DFT results

r²SCAN+rVV10 gives a free-standing β-Ga2O3 (100) slab (C2/m phase) with 6 cation layers (Miller indices for a 12.2 × 3.0 × 5.8 Å cell, 2×1 supercell, unpassivated, 2 Mg_Ga + 1 V_O per 35 Å² cell, dopants in the surface cation layer) (remark: not checked against measurements) an average effective coordination number of Mg of 3.75, an average Mg bond length of 1.972 angstrom, an average Bader effective charge of Mg of 1.67 e, a Mg–Mg nearest-neighbour separation of 2.85 angstrom, a minimum Mg–oxygen vacancy separation of 2.08 angstrom and a change in bond vectors far from the dopant atoms (mean) of 0.00 angstrom.